DFT results

At the rVV10 level, SnTe2 [P-3m1] shows a D(E) averaged from about 0.2 eV below to about 0.2 eV above E_F of 0.636 states/eV per atom and a ⟨v_F⟩ of 8.605 10⁵ m/s.

According to HSE06, SnCuYSe2S [Cc] has a calculated direct band gap of 2.276 eV.

According to r²SCAN+SOC, Nb3Rh [Pm-3n] (-0.5% uniaxial strain along [110]) has a D(E) averaged from about 0.2 eV below to about 0.2 eV above E_F of 0.660 states/eV per atom, an energy relative to the unstrained structure of 0.300 meV/atom and a uniaxial tensile stress (negative in compression) of -1.094 GPa.

At the LDA level, Zn2Cu2La [I4/mmm] (biaxially strained by +3% in the (110) plane) shows a D(E) averaged from about 0.2 eV below to about 0.2 eV above E_F of 0.617 states/eV per atom.

According to vdW-DF-C09, Hf3Si5 [P-62m] has a D(E) averaged from about 0.2 eV below to about 0.2 eV above E_F of 0.492 states/eV per atom.

According to N12, Al4In4NAs7 [R3m] has a cell volume per atom of 23.3 Å³ per atom.

At the PET-OMat-S (machine-learned potential) level, AlGaPSb [P3m1] shows an E_form of -0.28 eV atom⁻¹.

At the BEEF-vdW level, ordered In0.5Al0.5Bi [Pmmn] shows a D(E) averaged from about 0.2 eV below to about 0.2 eV above E_F of 0.451 states/eV per atom.